TaWRu4Rh2 (P4/mmm)
functional: DFT (PBEsol)
remark: without LO-TO splitting
highest-frequency Γ mode without LO–TO splitting: 233 cm⁻¹

NbRhNi (I4mm, No. 107)
functional: PET-OMat-S (machine-learned potential)
remark: without LO-TO splitting
highest-frequency Γ mode without LO–TO splitting: 216 cm⁻¹